First-principles data

With r²SCAN+rVV10, we obtain for a sheet of ThNAt (space group P4/nmm) (2 layers) a me* of 0.55 m₀.
With DFT (LDA), we obtain for tetragonal ZnHg₂MgSe₄ (space group I-42m, #121) (remark: doubtful: the gap is so narrow that the bands may be inverted) a me* of 0.03 m₀.
Calculations on orthorhombic K₂RbI₃ (space group Immm, #71) with DFT (LDA) yield a me* of 0.32 m₀.
With HSE12, we obtain for a two-dimensional crystal of monoclinic ThSe₂Cl₂ (space group C2/m, #12) (2-layer) a me* of 1.33 m₀.
Calculations on monoclinic BiSrO₂Cl (space group P2₁/m, #11) with DFT (LDA) yield a me* of 0.87 m₀.
Calculations on monoclinic W₂S₃Te (space group P2/m, #10) with r²SCAN+D3(BJ) yield a me* of 0.55 m₀.
With hybrid DFT (HSE06), we obtain for triclinic Ga₄AlN₃As₂ (space group P1, #1) a me* of 0.13 m₀.
Calculations on triclinic HgZnGe₂P₃As (space group P1, #1) with DFT (PBEsol) yield a me* of 0.04 m₀.
Calculations on Cu2HfSe2S (space group P21/m) with DFT (r2SCAN) (remark: doubtful) yield a me* of 1.11 m₀.
With HISS, we obtain for monoclinic CdZnSb₂Te₄Cl₂ (space group C2/m, #12) a me* of 0.22 m₀.
Calculations on a sheet of InGa2Te2Se (space group Cm) (2 layers) with PBEsol+D3 yield a me* of 0.23 m₀.
With DFT (PBEsol), we obtain for monoclinic Sn₂KS₄ (space group Cm, #8) a me* of 0.77 m₀.